Calculated properties

Compound  Space group  Theory  Lowest optical-branch frequency at the BZ center (negative for an imaginary mode) [cm-1]
Al₂SnTe  I-42d  PBEsol  53.26